Computed values

Within DFT (r2SCAN), SnAlNi3 (No. 14) is found to have a computed band gap of 0.00 eV.